crystal & functional & remark & result \\
\hline
isolated gold adatom on an unsupported 2H-WS$_{2}$ monolayer & hybrid DFT (HSE06) & a charge is only barely stable & favoured charge state q for E$_{F}$ in the middle of the gap 0.00 e; highest thermodynamically stable charge state 1 e; lowest stable charge state -1 e \\
Si interstitial within a freestanding 2H-WSe$_{2}$ monolayer & dielectric-dependent range-separated hybrid r2SCAN & - & favoured charge state q for E$_{F}$ in the middle of the gap 0.00 e; highest thermodynamically stable charge state 1 e; lowest stable charge state 0.00 e \\
single-atom W adsorbate on the Se face of unsupported Janus 2H WSSe monolayer & dielectric-dependent range-separated hybrid r2SCAN & - & favoured charge state q for E$_{F}$ in the middle of the gap 0.00 e; highest thermodynamically stable charge state 1 e; lowest stable charge state -1 e \\
O on an outer site of N in free-standing monolayer WSi2N4 & dielectric-dependent range-separated hybrid r2SCAN & - & favoured charge state q for E$_{F}$ in the middle of the gap 1 e; highest thermodynamically stable charge state 1 e; lowest stable charge state -1 e \\
palladium atom replacing molybdenum in a free-standing 2H-MoSe$_{2}$ monolayer & hybrid DFT (HSE06) & - & favoured charge state q for E$_{F}$ in the middle of the gap 0.00 e; highest thermodynamically stable charge state 1 e; lowest stable charge state -1 e \\
O_N in free-standing monolayer β-ZrNCl & hybrid DFT (HSE06) & - & favoured charge state q for E$_{F}$ in the middle of the gap 1 e; highest thermodynamically stable charge state 1 e; lowest stable charge state 0.00 e \\
free-standing GaS monolayer with Sn at the Ga site & rev-vdW-DF2 & - & favoured charge state q for E$_{F}$ in the middle of the gap 1 e \\
free-standing hexagonal BN monolayer with one B atom replaced by In & rev-vdW-DF2 & - & favoured charge state q for E$_{F}$ in the middle of the gap 0.00 e \\
W on Te's site in free-standing monolayer 2H-WTe2 & dielectric-dependent range-separated hybrid r2SCAN & - & favoured charge state q for E$_{F}$ in the middle of the gap 0.00 e; highest thermodynamically stable charge state 1 e; lowest stable charge state -1 e \\
Cl on S's site in free-standing monolayer MoS2 (2H) under 4% biaxial tension & hybrid DFT (HSE06) & - & favoured charge state q for E$_{F}$ in the middle of the gap 1 e; highest thermodynamically stable charge state 1 e; lowest stable charge state 0.00 e \\
Ni adatom on a freestanding 1T-phase PtSe$_{2}$ monolayer & r2SCAN+rVV10 & - & favoured charge state q for E$_{F}$ in the middle of the gap 0.00 e \\
isolated Cu adatom on an unsupported InSe monolayer & rev-vdW-DF2 & - & favoured charge state q for E$_{F}$ in the middle of the gap 1 e \\
isolated O adatom on an unsupported MoSi$_{2}$N$_{4}$ monolayer & rev-vdW-DF2 & - & favoured charge state q for E$_{F}$ in the middle of the gap -1 e \\
Al adatom on a freestanding 1T-phase HfSe$_{2}$ monolayer & r2SCAN+rVV10 & - & favoured charge state q for E$_{F}$ in the middle of the gap 1 e \\
NH-for-Te substitution in a suspended 2H-MoTe$_{2}$ monolayer & rev-vdW-DF2 & - & favoured charge state q for E$_{F}$ in the middle of the gap 0.00 e \\
an adatom of K on free-standing monolayer 1T-HfS2 & dielectric-dependent range-separated hybrid r2SCAN & - & favoured charge state q for E$_{F}$ in the middle of the gap 1 e; highest thermodynamically stable charge state 1 e; lowest stable charge state 0.00 e \\
As_ad on free-standing ML β-As & rev-vdW-DF2 & - & favoured charge state q for E$_{F}$ in the middle of the gap 0.00 e \\
C_Se in free-standing monolayer penta-PdSe$_{2}$ & rev-vdW-DF2 & - & favoured charge state q for E$_{F}$ in the middle of the gap 0.00 e \\
Ga on Se's site in free-standing monolayer GaSe & rev-vdW-DF2 & - & favoured charge state q for E$_{F}$ in the middle of the gap 0.00 e \\
free-standing GaTe monolayer with Sn at the Ga site & r2SCAN+rVV10 & - & favoured charge state q for E$_{F}$ in the middle of the gap 1 e \\
Ge-adatom defect on free-standing monolayer GeSe in the puckered phase & hybrid DFT (HSE06) & a charge is only barely stable & favoured charge state q for E$_{F}$ in the middle of the gap 0.00 e; highest thermodynamically stable charge state 2 e; lowest stable charge state -2 e \\
Au-adatom defect on free-standing monolayer SnSe in the puckered phase & r2SCAN+rVV10 & - & favoured charge state q for E$_{F}$ in the middle of the gap 1 e \\